DFT results

At the r2SCAN ΔSCF on r2SCAN+rVV10 geometries level, a C atom (in CH3; bonded to 3 H, and to Ga of the surface) of reacted AlMe3 (split into C2H6Al (on O) and CH3 (on Ga)) on amorphous InGaZnO4 with 6.9 OH groups/nm² (coverage 0.86 per nm²) (remark: not checked against measurements; one small patch, and a learned potential made the glass; the surface is metastable, as it has a lower form; other products may be lower) shows a shift in C 1s binding energy from that of C bonded to 3 H and Al in gaseous trimethylaluminum (TMA) of -0.95 eV, an initial-state C 1s binding-energy shift vs. C bound to 3 H and Al in gas-phase trimethylaluminum of 0.54 eV and a final-state (screening) part of the C 1s shift (relative to C bonded to 3 H and Al in gaseous AlMe3) of -1.49 eV.